Task: estimate the r2SCAN on HSE06 geometries result for the magnesium-vacancy pair (Mg_Ga–Va_P) in gallium(III) phosphide (charge -3, spin 1/2, about Cs symmetry, nucleus: P with 4 Ga at 2.33 to 2.43 Å, 2.43 Å from the atom with the most spin, mean of 2 alike).
Answer: Voronoi spin population of the atom 0.029 electrons